Simulation summary

Task: estimate the TM result for In2Ag3Au4 (C2/m).
Answer: density of states within about 0.2 eV of the Fermi energy 0.295 states/eV per atom